First-principles data

Q: What does r2SCAN meta-GGA give for an O vacancy with added NH near the interface of SiO2 on the polar faces of 4H-SiC (model 3) (0.8 Å into a-SiO$_{2}$ from interface 1 (a-SiO$_{2}$ on Si-face (0001) 4H-SiC)) (remark: one site in one model; not checked against measurements)?
A: The NH binding energy (positive = bound) vs. the free radical, charge state 0 before and after is 5.32 eV, the binding energy (positive if bound) relative to a free NH radical (Fermi level at the VBM of 4H-SiC) is 5.32 eV, the binding energy (positive if bound) relative to a free NH radical (Fermi level at mid-gap of 4H-SiC) is 5.32 eV and the binding energy (positive if bound) relative to a free NH radical (Fermi level at the CBM of 4H-SiC) is 5.32 eV.

Task: estimate the r2SCAN meta-GGA result for an O vacancy with added NH near the interface of orthorhombic HfO$_{2}$(100) on amorphous SiO$_{2}$ (at a depth of 0.7 Å in orthorhombic HfO$_{2}$, measured from interface 1) (remark: one site in one model; a lower state of another sort isn't counted; not checked against measurements).
Answer: binding energy (positive if bound) relative to a free NH radical (Fermi level at mid-gap of orthorhombic HfO2) 3.97 eV

Q: What does r2SCAN meta-GGA give for an O vacancy with added NH near the interface of amorphous Al2O3 on amorphous InGaZnO4 (0.2 Å into the amorphous InGaZnO4 from interface 1) (remark: one site in one model; a lower structure may be missing; the passivant doesn't stay bonded at the defect; includes a wider rearrangement of the stack; an unsure charge correction; not checked against measurements)?
A: The binding energy relative to an isolated NH radical (positive if bound) with the Fermi level at the valence band maximum of amorphous InGaZnO$_{4}$ is 5.65 eV.

Task: estimate the r2SCAN meta-GGA result for V_O+NH near the interface of amorphous SiO$_{2}$ on amorphous InGaZnO$_{4}$ (within non-crystalline SiO$_{2}$, 0.3 Å from interface no. 1) (remark: one site in one model; a nearby site is lower; a lower state of another sort isn't counted; the passivant doesn't stay bonded at the defect; includes a wider rearrangement of the stack; not checked against measurements).
Answer: NH binding energy (positive = bound) vs. the free radical, charge state +2 before and after 4.36 eV, binding energy relative to an isolated NH radical (positive if bound) with the Fermi level at the valence band maximum of amorphous InGaZnO$_{4}$ 4.72 eV and energy released on attaching a gas-phase NH radical with E$_{F}$ midway between the VBM and CBM of amorphous InGaZnO$_{4}$ 4.36 eV

Q: What does HISS give for an As vacancy with added NH near the interface of Al2O3 on cation-terminated In0.5Ga0.5As(001) (2.0 Å into the In0.5Ga0.5As from interface 1, the upper cation-terminated (001) face of In0.5Ga0.5As against Al2O3) (remark: one site in one model; includes a wider rearrangement of the stack; not checked against measurements)?
A: The NH binding energy (positive = bound) vs. the free radical, charge state +1 before and after is 4.70 eV, the NH binding energy (positive = bound) vs. the free radical, charge state 0 before and after is 4.09 eV, the NH binding energy (positive = bound) vs. the free radical, charge state -1 before and after is 3.77 eV, the binding energy (positive if bound) relative to a free NH radical, Fermi level at the VBM of In$_{0.5}$Ga$_{0.5}$As is 4.70 eV, the binding energy relative to an isolated NH radical (positive if bound), E$_{F}$ at the middle of the In$_{0.5}$Ga$_{0.5}$As gap is 4.70 eV and the E$_{b}$ (positive = bound) vs. free NH radical, E$_{F}$ = E$_{CBM}$ of In$_{0.5}$Ga$_{0.5}$As is 4.69 eV.